Computed values

compound	symmetry	functional	result
Sc3As2Se (105)	Immm, no. 71	DFT (r2SCAN)	γ_surf 0.85 J m⁻²
MgBe2N2 (10-11)	P-3m1, no. 164	DFT (r2SCAN)	γ_surf 1.22 J m⁻²
Mg6SeS5	C2/m	hybrid DFT (HSE06)	heat of formation -1.55 eV/atom
MgSn2Bi2	Cmc21, no. 36	DFT (r2SCAN)	D_calc 7.45 g/cm^3; E_hull (compound itself excluded from the hull) 157 meV atom⁻¹; cohesive energy 2.51 eV/atom; Fermi-level density of states 0.29 per eV per atom
calcium sulfite	Pnma, no. 62	DFT (r2SCAN)	volume 13.8 Å^3/atom
perovskite yttrium scandate	-	hybrid DFT (HSE06)	total magnetic moment per atom 0.00 Bohr magnetons per atom
SmPtGa (201)	Pnma, no. 62	DFT (r2SCAN)	work function 3.43 eV
Nd3GaO6	Cmc21, no. 36	Boltzmann equation in the hybrid HSE06	wave-like tunneling fraction of κL at 300 K from the Boltzmann transport equation with HSE06 9.18 %; HSE06 Boltzmann-transport lattice thermal conductivity anisotropy (highest/lowest direction) at 300 K 1.65; lattice thermal conductivity along the least conductive direction at 300 K (BTE, HSE06) 3.05 W/m·K; mean relative phonon linewidth at 300 K (HSE06) 2.3 %; Tr(κph)/3 at 300 K at the HSE06 level 3.94 W/m·K